compound, symmetry, case, theory, remark, result, measured
Cu1 Ni2 Ta1, "I4/mmm, #139", -, LAK, -, volume 13.0 Å³/atom, -
Mn1 O1, "Cmc21, #36", -, OFR2, -, largest spin moment on one atom 4.105 μB, Mn1 O1 (Fm-3m): ordered moment 4.8 μB (for Mn)
Cu1 Ni1 Pb2, "P-3m1, #164", -, LDA, -, density of states within about 0.2 eV of the Fermi level 0.543 states/eV per atom; mean Fermi velocity 7.143 10⁵ m/s, -
Au1 O2 Rh1, "P63/mmc, #194", -, PBEsol, -, lowest optical phonon at the zone centre (negative if imaginary) 45.70 cm⁻¹, -
Ba1 Sr1 Te2, "P4/mmm, #123", -1% uniaxial strain along [001], PBEsol on HSE06 bands+SOC, -, "electron mobility at 300 K (mean over directions) 53.48 cm²/(V s); electron mobility at 300 K (along the stress) 49.45 cm²/(V s); electron mobility at 300 K (across the stress, on average) 55.50 cm²/(V s)", -
B1 Ni2, "I4/mcm, #140", at 1.5 GPa, r²SCAN, -, change in volume -0.535 %, -
La4 S2 Se3 Te1, "Pm, #6", -, rVV10, -, volume 33.2 Å³/atom, -
Rb2AuAs, Cmcm, -, PET-OMAD-S+D3(BJ) (machine-learned potential), -, formation energy -0.45 eV/atom, -
Co3 Fe4 Ni1, "Im-3m, #229", -, PBEsol, -, formation energy 0.01 eV/atom, -
Y3Sc2GaN6, P4/mmm, -, HLE17, -, hole mass (harmonic mean over directions) 0.381 m_e, -
Ge1 Mg1 V1, "P4/nmm, #129", at 4 GPa, vdW-DF3-opt1, -, density of states within about 0.2 eV of the Fermi level 0.506 states/eV per atom, -
Al1 P1 S1 Zn1, "R3m, #160", -, r²SCAN, doubtful, mean lattice thermal conductivity at 300 K 21.32 W/(m K); lattice thermal conductivity along the c axis at 300 K 19.14 W/(m K); mean lattice thermal conductivity at 300 K with a single isotope of each element 22.15 W/(m K), -
wurtzite AlN, P63mc, +2.25% shear strain between [0001] and [11-20], r²SCAN, -, static dielectric constant 8.2, unstrained AlN (P63mc): static permittivity 8.9 (at 1 GHz)
BSiPN4, R3, -, r²SCAN, -, hole mass (harmonic mean over directions) 1.158 m_e, -
B1 K1 P2 Rb2, "I4/mmm, #139", -, PBEsol, without LO-TO splitting, highest zone-center phonon 1120 cm-1, -
Cs1 In2 K1 Pb2, "P4mm, #99", +1.12% shear strain between [100] and [001], HSE06, -, calculated band gap 0.00 eV, -
MnCr2Se4, P-1, -, PBEsol, -, volume 18.5 Å³/atom, -
Ti3 Zn1, "P63/mmc, #194", -, LDA, -, calculated band gap 0.00 eV, -
B1 Se1 Ta1, "R-3m, #166", -, HSEsol, -, density of states within about 0.2 eV of the Fermi level 0.157 states/eV per atom, -
Al1 Ga1 In3 N8 Sc3, "P2/m, #10", -, HISS, -, calculated band gap 3.19 eV, -
Mo1 Ni3 Ru3 Ti1, "P4mm, #99", -, PET-OMat-S (machine-learned potential), -, volume 13.1 Å³/atom, -
Al1 Ga1 In2 S4, "I-42m, #121", -, PET-MAD-S 1.6 (machine-learned potential), -, volume 23.1 Å³/atom, -
N3 Ti2 Y1, "I4/mmm, #139", at 3 GPa, HSE06, -, calculated band gap 0.00 eV, -
Ba2 O1 Sb2 Zn2, "P63/mmc, #194", on the lattice of Sr2Zn2Sb2O, mTASK, -, calculated band gap 1.30 eV, -